Calculated properties

crystal & space group & theory & remark & result \\
\hline
MgZn4Te5 & P3m1 & strained cells' stresses (r²SCAN+rVV10) & - & longitudinal modulus, as AMSET was given it 76 GPa \\
orthorhombic gadolinium disilicate & #62 & Boltzmann equation in r²SCAN & without scattering by spins & ratio of the best direction's lattice thermal conductivity to the worst's at 300 K by the Boltzmann equation in r2SCAN 1.34; lattice thermal conductivity in r2SCAN at 300 K in the worst direction 4.11 W/(m K); mean lattice thermal conductivity at 300 K by the Boltzmann equation in r2SCAN 4.76 W/(m K) \\